First-principles data

Crystal & Space group & Method & Remark & Surface energy γ [J m-2] \\
\hline
tetragonal Rh2 Sb1 Sc1 Te1 Ti1 (100) surface & #115 & r²SCAN & may be polar & 1.4 \\